Computed values

At the r2SCAN level, Ta2Pt3S8 (Pbam) shows a √⟨u²⟩ per Cartesian component for Pt at 298 K of 0.085 Å, a √⟨u²⟩ per Cartesian component for Ta at 298 K of 0.078 Å and a √⟨u²⟩ per Cartesian component for S at 298 K of 0.089 Å.
According to r2SCAN+rVV10, Ga2Te5 (digallium pentatelluride) (I4/m, no. 87) has a √⟨u²⟩ per Cartesian component for Ga at 298 K of 0.114 Å and a √⟨u²⟩ per Cartesian component for Te at 298 K of 0.113 Å.
At the r2SCAN level, double perovskite AgKCs2F6 shows a √⟨u²⟩ per Cartesian component for Cs at 298 K of 0.148 Å, a √⟨u²⟩ per Cartesian component for K at 298 K of 0.111 Å, a √⟨u²⟩ per Cartesian component for Ag at 298 K of 0.095 Å and a √⟨u²⟩ per Cartesian component for F at 298 K of 0.180 Å.
According to r2SCAN, FeN2 (Pnnm) has a √⟨u²⟩ per Cartesian component for Fe at 298 K of 0.052 Å and a √⟨u²⟩ per Cartesian component for N at 298 K of 0.059 Å.
According to r2SCAN, Sc2O2S (scandium oxysulfide) (P6_3/mmc, no. 194) has a √⟨u²⟩ per Cartesian component for Sc at 298 K of 0.065 Å, a √⟨u²⟩ per Cartesian component for O at 298 K of 0.071 Å and a √⟨u²⟩ per Cartesian component for S at 298 K of 0.069 Å.
According to r2SCAN+rVV10, ScNa3Br6 (P-31c, no. 163) has a √⟨u²⟩ per Cartesian component for Na at 298 K of 0.179 Å, a √⟨u²⟩ per Cartesian component for Sc at 298 K of 0.146 Å and a √⟨u²⟩ per Cartesian component for Br at 298 K of 0.173 Å.
According to r2SCAN, colquiriite LiCAF has a √⟨u²⟩ per Cartesian component for Li at 298 K of 0.117 Å, a √⟨u²⟩ per Cartesian component for Ca at 298 K of 0.087 Å, a √⟨u²⟩ per Cartesian component for Al at 298 K of 0.080 Å and a √⟨u²⟩ per Cartesian component for F at 298 K of 0.107 Å.
According to r2SCAN, La3Ir (Pnma) has a √⟨u²⟩ per Cartesian component for La at 298 K of 0.127 Å and a √⟨u²⟩ per Cartesian component for Ir at 298 K of 0.145 Å.
At the r2SCAN level, TaPrNaKO5 (P4/nmm, no. 129) shows a √⟨u²⟩ per Cartesian component for K at 298 K of 0.160 Å, a √⟨u²⟩ per Cartesian component for Na at 298 K of 0.095 Å, a √⟨u²⟩ per Cartesian component for Pr at 298 K of 0.074 Å, a √⟨u²⟩ per Cartesian component for Ta at 298 K of 0.068 Å and a √⟨u²⟩ per Cartesian component for O at 298 K of 0.098 Å.
At the r2SCAN level, MnSrPF (P4/nmm, no. 129) shows a √⟨u²⟩ per Cartesian component for Sr at 298 K of 0.089 Å, a √⟨u²⟩ per Cartesian component for Mn at 298 K of 0.084 Å, a √⟨u²⟩ per Cartesian component for P at 298 K of 0.085 Å and a √⟨u²⟩ per Cartesian component for F at 298 K of 0.098 Å.
According to r2SCAN, CoBaOS (Cmcm, no. 63) has a √⟨u²⟩ per Cartesian component for Ba at 298 K of 0.092 Å, a √⟨u²⟩ per Cartesian component for Co at 298 K of 0.085 Å, a √⟨u²⟩ per Cartesian component for O at 298 K of 0.112 Å and a √⟨u²⟩ per Cartesian component for S at 298 K of 0.091 Å.
According to r2SCAN, RhSbTe (P213) has a √⟨u²⟩ per Cartesian component for Rh at 298 K of 0.061 Å, a √⟨u²⟩ per Cartesian component for Sb at 298 K of 0.066 Å and a √⟨u²⟩ per Cartesian component for Te at 298 K of 0.065 Å.